First-principles data

* α-cristobalite SiO2(101) with 4.9 single silanols per nm², O atom (in a molecule with no bond to the surface; bonded to C and Si; accepting an H bond from O) of intact adsorbed SiMe3(OMe), coverage 0.61 per nm²: r²SCAN ΔSCF on r²SCAN+rVV10 geometries (remark: its lab check passed, but had no case like this) core-level O 1s binding energy (from the vacuum level of the adsorbate-free surface, calibrated to one measured line) 538.03 eV, core-level O 1s binding-energy shift (relative to the substrate's own line) 0.06 eV, initial-state part of the O 1s shift (relative to the substrate's own line) 0.08 eV, final-state (screening) part of the O 1s shift (relative to the substrate's own line) -0.02 eV
* hydroxylated monoclinic HfO2(-111) surface (2.3 terminal OH/nm², 2.3 bridging OH/nm²), surface O atom (bonded to 3 Hf, and to Hf of the adsorbate; 1.0 Å below the adsorbate-free surface's top heavy atom) beside the adsorbed product of the step (O)2Hf(C5H5)(NMe2)* + H2O → (O)2Hf(C5H5)(OH)* + HNMe2 (earlier: HfCp(NMe2)3 binds at O-H and loses NMe2 as HNMe2, then the grafted group loses NMe2 as HNMe2 to another O-H), surface coverage 0.76 nm⁻²: PBEsol ΔSCF on r²SCAN+rVV10 geometries (remark: its lab check passed, but had no case like this; the product may have lower forms) core-level O 1s binding energy (from the vacuum level of the adsorbate-free surface, calibrated to one measured line) 535.52 eV, core-level O 1s binding-energy shift (relative to the substrate's own line) 0.17 eV
* amorphous Al2O3 with a surface OH density of 7.2 nm⁻², surface O atom (bonded to 3 Al, and to Ta of the adsorbate; 1.7 Å below the adsorbate-free surface's top heavy atom) beside intact adsorbed TaF5, surface coverage 0.90 nm⁻²: PBEsol ΔSCF on r²SCAN+rVV10 geometries (remark: its lab check passed, but had no case like this; one small patch, and a learned potential made the glass; the surface is metastable, as it has a lower form; a bond of the surface opens) core-level O 1s binding energy (from the vacuum level of the adsorbate-free surface, calibrated to one measured line) 536.17 eV, core-level O 1s binding-energy shift (relative to the substrate's own line) 0.12 eV
* Mo(110)-(2×1) with 0.5 ML of O in threefold hollow sites, surface O atom (bonded to 3 Mo, and to Al of the adsorbate; 0.2 Å above the adsorbate-free surface's top heavy atom; one of 2 alike) beside reacted AlEt3 (split into C4H10Al (on O) and C2H5 (on Mo)), surface coverage 0.89 nm⁻²: r²SCAN ΔSCF on r²SCAN+rVV10 geometries (remark: its lab check passed, but had no case like this; other products may be lower) core-level O 1s binding energy (from the Fermi level, calibrated to one measured line) 530.78 eV